## Pt<sub>2</sub>MnMg in #47, +1.5% uniaxial strain along [110]
PBEsol results
theoretical electronic band gap: 0.00 eV

## MgCs<sub>2</sub>H<sub>4</sub> in #139
PBEsol results
theoretical electronic band gap: 2.87 eV